DFT results

formula, system, functional, remark, result
β-Si3N4(0001) with 6.0 NH2 and 6.0 NH per nm², "reaction N-Zr(C5H5)(NH2)2* + NH3 → N-Zr(NH2)3* + CpH (co-reactant's ligand exchange; following N-H* + ZrCp(NMe2)3 → N-Zr(C5H5)(NMe2)2* + HNMe2 and then N-Zr(C5H5)(NMe2)2* + NH3 → N-Zr(C5H5)(NH2)(NMe2)* + HNMe2 and then N-Zr(C5H5)(NH2)(NMe2)* + NH3 → N-Zr(C5H5)(NH2)2* + HNMe2; the grafted Zr is bonded to one NH of the surface), 1.50 nm² cell", r2SCAN+rVV10, this method missed its lab check on barriers; a higher saddle may lie on the way, activation energy E_a measured from the adsorbed state 2.08 eV; transition-state energy relative to the separated reactants 1.32 eV; reverse barrier from the adsorbed products 0.42 eV
"amorphous multicomponent oxide with In, Ga and Zn cations in a mole ratio of 3:1:2", "O atom (bonded to 1 In and 2 Ga; 3.41 Å from the defect) at interstitial H (charge -1; as H on metal; nearest metals Zn at 1.6 Å, Zn at 1.8 Å, Zn at 3.0 Å, Zn at 3.6 Å and Ga at 3.7 Å)", HSE06 on r2SCAN geometries, such values missed their lab check; a learned potential made the glass; usually not the lowest form at this charge; includes a lasting rearrangement of the glass, oxygen-17 quadrupolar coupling C_Q 5.33 MHz
pristine (110) facet of GaP, "reaction AsH2C(CH3)3(g) → AsHC(CH3)3* + H* (dissociative adsorption; AsHC(CH3)3 goes to the Ga atom and H to the P atom) at two bonded surface atoms (bare Ga and bare P), 1.25 nm² surface cell", r2SCAN+rVV10, this method missed its lab check on barriers, activation energy E_a measured from the adsorbed state 1.08 eV; transition-state energy relative to the separated reactants -0.01 eV; barrier ΔE‡ to the back reaction 1.12 eV
Ru at the Σ9 (111)/(-1-15)[1-10] asymmetric tilt grain boundary in fcc Cu, "Cu-site substitution, solute areal density 3.01 nm⁻²", r2SCAN + Landauer transport, this method missed its lab check on pure metals' clean boundaries; a lower structure may exist; may not be converged, ΔRA relative to the clean boundary 0.196 fΩ m²; RA 0.339 fΩ m²; mean probability of electron backscattering into the (111) grain for incidence from that grain 27.1 %; mean probability of electron backscattering into the (1̄1̄5) grain for incidence from that grain 28.0 %; Landauer conductance divided by cross-sectional area 0.8131 ×10¹⁵ S/m²
clean cobalt (0001) surface, "ordered monolayer of the phosphonic acid C18H39O3P (R-PO(OH)2 → RPO3H* + ½ H2, R = octadecyl), molecules packed at 4.76 per nm², 1 to a cell", rev-vdW-DF2, -, N_gauche in the tails 0 per cell; average number of molecule–surface bonds 3 per molecule; bond length ⟨r(O_mol–Co_surf)⟩ 2.14 angstrom
theta-aluminum(III) oxide, "gallium-hydrogen pair (Ga_Al–Hᵢ), charge 0, spin 1/2, on the Al site with 4 O at a mean 1.77 Å, about C1 symmetry, nucleus: O with 1 Ga at 1.83 Å and 2 Al at 1.83 to 1.86 Å, 2.24 Å from the atom with the most spin", PBEsol on HSE06 geometries, this charge is never the stable one, isotropic part of the ¹⁷O hyperfine tensor -52.0 MHz; ¹⁷O dipolar hyperfine coupling T (A∥ = a_iso + 2T) -9.18 MHz; C_Q(¹⁷O) 3.60 MHz; integrated spin magnetization in the atom's Voronoi volume 0.055 electrons
amorphous In-Ga mixed oxide with a molar In-to-Ga ratio of 3:1, "O atom (neighbours Ga at 1.86 Å (which has 4 O), Ga at 1.94 Å (5 O), In at 2.23 Å (3 O); 2.61 Å from the defect) at an O vacancy with one H 2.6 Å away (charge -1; as H on metal; the missing O was bonded to 3 In; the metals nearest to the vacant site are In at 1.6 Å, In at 2.2 Å, In at 2.5 Å, In at 2.8 Å and Ga at 3.0 Å)", HSE06 ΔSCF on r2SCAN geometries, "not checked against measurements; a learned potential made the glass; it may ionize in a larger cell; metals trap two of the electrons, and in HSE06 such forms are almost never as stable as charge +1; without the cell's charged background, about 0.2 eV higher per unit of positive charge", O 1s core-level binding energy shift relative to the O average in the defect-free film 0.15 eV
Rh(acac)3 adsorbed on Rh(111) precovered with 15.9 Zn per nm², "1.57 nm² cell, acac: acetylacetonate", r2SCAN+rVV10//rev-vdW-DF2, the same calculation in rev-vdW-DF2 missed its lab check on clean surfaces; the slab's lower magnetic state isn't used, E_ads (negative if bound) -0.66 eV